Calculated properties

- Ta2Ru3IrAl2 in P4mm, (110) surface, 4.3 Å film: DFT-PBEsol workfunction 4.72 eV
- Pb7S5SeTe in #44, neutral native selenium interstitial, relative to the pure elements, supercell of 28 atoms: SCAN+rVV10 (remark: doubtful: it includes the strain energy of another functional's geometry) defect formation enthalpy ΔHf 0.86 eV
- CoNi2Pt in #119: DFT-PBEsol (remark: without LO-TO splitting) highest phonon wavenumber at q = 0 (without LO–TO splitting) 254 1/cm
- NbSbZr in #139: PET-OMAD-S (machine-learned potential) arithmetic mean of the Voigt and Reuss shear moduli 33.84 GPa, Young's modulus (Voigt–Reuss–Hill average) 93.36 GPa, c11 142.1 GPa, c12 130.8 GPa, c13 99.25 GPa, c33 227.8 GPa
- Ge13Si in #146, phosphorus atom occupying a germanium lattice site (site 1 of 5), 7.69% P doping: DFT (r2SCAN) computed largest gap near EF 0.420 eV, computed energy gap between occupied and unoccupied states 0.000 eV
- Co3MoSi4 in #146, neutral nitrogen at an interstitial site, supercell of 32 atoms: DFT (r2SCAN) density of states N(E) averaged over approximately EF ± 0.4 eV 0.640 states/eV per atom
- CaGaPt2Si in #67, iron atom occupying a platinum lattice site (5-fold site), 1-in-12 replacement: SevenNet-0 (machine-learned potential) substitution energy 1.82 eV
- Al3As3Ga2Sb2 in #44, neutral antisite aluminum on the gallium sublattice (next to 4 As), relative to the pure elements, supercell of 30 atoms: DFT-PBEsol defect formation enthalpy ΔHf -0.24 eV
- BaPd2SnSb in P-1, Ca substituting for Ba, 1 in 6: DFT-PBEsol unit-cell edge length a 4.639 angstrom, unit-cell parameter b 4.643 angstrom, cell length c 10.80 angstrom, avg. dopant–NN distance (18 neighbors) 3.583 angstrom, volume change per atom -1.273 %
- GeMg2(10-10) surface in #189, 18.5 Å thick film: MS-B86bl workfunction 3.54 eV
- Al4Ni3Ti in #139: r²SCAN+rVV10 density of states N(E) averaged over approximately EF ± 0.2 eV 0.469 states/eV per atom, degree of spin polarisation around EF -6.75 %, largest local spin magnetic moment μ_spin 0.741 Bohr magnetons
- B2Ni5Y in #71, hafnium atom occupying an yttrium lattice site, 1-in-4 replacement: DFT (LDA) density of states N(E) averaged over approximately EF ± 0.4 eV 0.531 states/eV per atom
- O6RhScSr3 in #167, sodium atom occupying a strontium lattice site, 1-in-12 replacement: r²SCAN+D3(BJ)-ATM M_tot per cell 1 Bohr magnetons, largest local spin magnetic moment μ_spin 0.143 Bohr magnetons
- CdSSn5Te5 in #8: B3LYP computed band gap 0.92 eV
- CaGa4O7 in C2/c, Ru substituting for Ga (site 2 of 2), 1 in 16: BEEF-vdW M_tot per cell 1 Bohr magnetons
- HgS3SeZn3(11-20) surface in #160, 5.9 Å thick film: HISS electron affinity 3.62 eV
- Ge2MnNiSr in #119, neutral native strontium interstitial, relative to the pure elements, supercell of 25 atoms: optPBE-vdW (remark: doubtful: it includes the strain energy of another functional's geometry) defect formation enthalpy ΔHf 4.41 eV
- ScHfZn2 in Fm-3m, (110) surface, 4.6 Å film: DFT-PBEsol surface formation energy 1.56 J/m²
- PTeY2 in #194: DFT-PBEsol V/N 25.0 Å^3/atom
- Co4NiSi9W in #160, neutral native nickel interstitial, relative to the pure elements, supercell of 45 atoms: hybrid DFT (HSE06) (remark: doubtful: it includes the strain energy of another functional's geometry) defect formation enthalpy ΔHf -0.05 eV
- Ag2MgS4Si(100) surface in #121, 13.7 Å thick film: MS0 computed lowest direct band-gap energy E_dir 1.777 eV
- La3PSe2 in Immm: hybrid DFT (HSE06) computed band gap 0.00 eV
- In4SSe3 in #6: rVV10 (remark: doubtful: the gap is so narrow that the bands may be crossed or inverted) computed lowest direct band-gap energy E_dir 0.026 eV
- Cd2Mg2Se3Te in #5, copper atom occupying a cadmium lattice site, 25% Cu doping: DFT (r2SCAN) unit-cell edge length a 13.60 angstrom, unit-cell parameter b 6.062 angstrom, cell length c 6.053 angstrom, avg. dopant–NN distance (4 neighbors) 2.484 angstrom, volume change per atom -3.823 %